r2SCAN on r2SCAN+rVV10 geometries gives an O atom (in C6H14O3V; bonded to V; accepting an H bond from O) of the adsorbed product of the step O-H* + VO(OiPr)3 → O-VO(OiPr)2* + iPrOH on α-cristobalite SiO2(101) surface with 4.9 single silanol groups per nm² (surface concentration Γ = 0.61 nm⁻²) (remark: the product may have lower forms) an atoms-in-molecules (AIM) charge on O in the ground state of -0.79 e, a Bader atomic charge q(O) in the core-hole final state, hole charge counted of -0.51 e and a gain in QTAIM electron population of the adsorbate due to the core hole (exaggerates the charge transfer) of 0.22.